Computed values

| compound | symmetry | system | theory | remark | result |
|---|---|---|---|---|---|
| ordered Hf0.5Zr0.5O2 | Pc | oxygen divacancy, on the O site with 2 Hf + 1 Zr neighbours at a mean 2.11 Å and the O site with 2 Hf + 2 Zr neighbours at a mean 2.19 Å, net spin 1 μB at charge +3 and 0 μB at charge +2, metastable configuration at charge +3 | HISS | one charge is never the lowest (negative U); the pair isn't bound at some charges; such values missed their lab check | Franck–Condon energy EFC in final charge state +3, from the ground-state geometry of initial charge state +2 1.07 eV; HR factor, q = +3, starting at the q = +2 geometry 30; effective phonon energy at charge +3, +3/+2 configuration coordinate 30 meV; Franck–Condon energy EFC in final charge state +2, from the ground-state geometry of initial charge state +3 1.04 eV; HR factor, q = +2, starting at the q = +3 geometry 28; effective phonon energy at charge +2, +3/+2 configuration coordinate 30 meV |
| monoclinic HfO2 | P21/c | interstitial Ni, net spin 0 μB at charge 0 and 1 μB at charge -1 | HSE | one charge is never the lowest (negative U); such values missed their lab check | Franck–Condon energy EFC in final charge state 0, from the ground-state geometry of initial charge state -1 1.16 eV; HR factor, q = 0, starting at the q = -1 geometry 28; effective phonon energy at charge 0, 0/-1 configuration coordinate 35 meV; effective phonon energy at charge -1, 0/-1 configuration coordinate 31 meV |